r2SCAN meta-GGA gives the (120) surface of Cu2HgSiS4 (Pmn21) (ending in Si over CuS) an ESS − EV (filled surface states) of 0.24 eV and a mean in-plane tensile surface stress of 0.0 N/m.

r2SCAN meta-GGA predicts that the point defect Vac_Cu⁰ in tetragonal BiCuOSe (P4/nmm, no. 129) (Cu-rich) has a defect formation energy (no ionic relaxation) of 0.18 eV.

r²SCAN+rVV10 gives monoclinic CsBiGeS4(001) surface (P2_1/c, no. 14) (terminated by Cs over S) a mean in-plane tensile surface stress of 0.1 N/m.

r²SCAN with HSE06 band edges predicts that the point defect In_Sn in monoclinic BaSn2O3 (C2/c, no. 15) has an unpaired electron number in the q = 0 state of 1 and an unpaired electron number in the q = -1 state of 0.00.